Calculated properties

- Ni13Si3 in Im-3m: DFT-r2SCAN largest local moment 0.93 μ_B, magnetization 0.30 T, magnitude of the spin polarisation of the Fermi-level density of states 69 %
- Bi11MnO11(SO3)6F in P1, No. 1: DFT-r2SCAN (remark: the magnetic order is undecided) largest local moment 4.21 μ_B, magnetization 0.09 T, energy of the lowest non-ferromagnetic order relative to the ferromagnetic state 0.0 meV per magnetic atom
- NiSc2O4 in P4_122, No. 91: r2SCAN+U largest local moment 1.70 μ_B, magnetization 0.00 T, energy of the lowest non-ferromagnetic order relative to the ferromagnetic state -1 meV per magnetic atom
- Ni5Al6O8(AsO4)4 in C2/m, No. 12: r2SCAN+U (remark: the magnetic order is undecided) largest local moment 1.69 μ_B, magnetization 0.06 T, energy of the lowest non-ferromagnetic order relative to the ferromagnetic state -6 meV per magnetic atom
- VW11O33 in P1, No. 1: r2SCAN+U (remark: the magnetic order is undecided) largest local moment 0.67 μ_B, magnetization 0.07 T, magnitude of the spin polarisation of the Fermi-level density of states 52 %, energy of the lowest non-ferromagnetic order relative to the ferromagnetic state -4 meV per magnetic atom
- Nb2Co2Sn in P4/mbm: DFT-r2SCAN largest local moment 1.06 μ_B, magnetization 0.00 T, magnitude of the spin polarisation of the Fermi-level density of states 0.00 %, energy of the lowest non-ferromagnetic order relative to the ferromagnetic state -69 meV per magnetic atom
- Mn2Ir3Ga2 in Immm: DFT-r2SCAN largest local moment 3.68 μ_B, magnetization 0.00 T, magnitude of the spin polarisation of the Fermi-level density of states 0.00 %, energy of the lowest non-ferromagnetic order relative to the ferromagnetic state -80 meV per magnetic atom
- ZrVSi in P4/nmm: DFT-r2SCAN (remark: the magnetic order is undecided) largest local moment 0.33 μ_B, magnetization 0.00 T, magnitude of the spin polarisation of the Fermi-level density of states 0.00 %, energy of the lowest non-ferromagnetic order relative to the ferromagnetic state 0.0 meV per magnetic atom